Ca2CoCuO4 [Cmmm] by PET-OMat-S (machine-learned potential) (remark: doubtful: the cell and its end members may not have kept one structure) -> mixing energy relative to CaCuO2 and CaCoO2 in the Cmmm structure 11.04 meV atom⁻¹